Formula, Method, Binding energy [meV], Root-mean-square radius √⟨r²⟩ [nm], Freeze-out temperature T_f [K]
GaAs doped with germanium to a concentration of 1×10¹⁵ cm⁻³ at a strain of +0.5%, VASP (r²SCAN), 25.7, 3.71, 57.6